Within LDA, a (100) slab of CaNiSb₂ (calcium nickel antimonide) (No. 129) (4.3 Å film) (remark: doubtful: it includes the strain energy of another functional's geometry) is found to have a surface energy of 0.74 J m-2. Within HSE06, a Se-on-S substitution (SeS) (site 2 of 3) in ZrS₂ (zirconium sulfide) (No. 12) (4.17% Se) is found to have an a-axis length of 18.80 Å, a lattice constant b of 3.708 Å, a c of 6.018 Å, an average of the 3 shortest interatomic distances from the doping site of 2.673 Å and a change in average atomic volume of 0.347 %. Within LDA, TaNbC2 (P4/mmm) (remark: doubtful: it includes the strain energy of another functional's geometry) is found to have a ΔH_mix relative to NbC (Fm3̄m) and TaC (Fm3̄m) of -1.864 meV/atom. intermetallic Ti₆FeCo (No. 12) was studied in vdW-DF, where its density of electronic states g(E) within roughly 0.4 eV on either side of the Fermi level equals 1.183 states/eV per atom. Al substituting for Co in Li2CoGeS4 (Pc) (1 in 4) was studied in r2SCAN, where its a-axis length equals 6.199 Å, its lattice constant b equals 6.510 Å, its c equals 9.996 Å, its average of the 4 shortest interatomic distances from the doping site equals 2.269 Å and its change in average atomic volume equals 0.057 %. Within r2SCAN, ordered TaW₀.₂Mo₀.₈(110) surface (No. 123) (9.0 Å film) is found to have a surface energy of 2.91 J m-2. Within HSE06, Rb₂MgFeH₆ (rubidium magnesium iron hydride) (No. 164) is found to have a calculated energy gap of 3.72 eV. Zn substituting for Ge in TaGe2 (P3212) (1 in 18) was studied in r2SCAN, where its a-axis length equals 4.957 Å, its c equals 6.759 Å, its average of the 10 shortest interatomic distances from the doping site equals 2.773 Å and its change in average atomic volume equals -0.263 %. Ti₂VB₂ (titanium vanadium boride) (No. 127) was studied in PBEsol, where its density of electronic states g(E) within roughly 0.4 eV on either side of the Fermi level equals 0.879 states/eV per atom. Within r2SCAN, a Nb-on-Zr substitution (NbZr) (site 3 of 3) in ordered Zr₀.₆₂₅Ti₀.₃₇₅N (No. 123) (20% Nb) is found to have a density of electronic states g(E) within roughly 0.4 eV on either side of the Fermi level of 0.378 states/eV per atom. A neutral In monovacancy (VIn) in intermetallic HfZr₆In (No. 123) (32-atom cell, from the pure elements) was studied in r2SCAN, where its formation energy E_f equals 3.68 eV. Within rSCAN, Al₃BNAs₂P (No. 8) (remark: doubtful: the gap is so narrow that the bands may be crossed or inverted) is found to have a calculated energy gap of 0.03 eV.